First-principles data

- Al1 Ca2 Ni4 Si3 (P-4m2): r2SCAN density of states within about 0.4 eV of the Fermi level 0.605 states/eV per atom
- Eu1 Ir2 Si2 (I4/mmm): PBEsol+U magnetic moment 1.41 μB per atom
- Ba2 Ge2 O1 Y2 (100) surface (I4/mmm), 4.6 Å film: HISS ionization energy 1.90 eV
- ordered Cs2.5K0.5H2F (C2/m): HSE06 formation energy -1.02 eV per atom